First-principles data

formula, symmetry, theory, magnetisation [T], spin polarisation at Fermi level [%]
La5Ti5O17, Pnnm, DFT-r2SCAN, 0.008, 7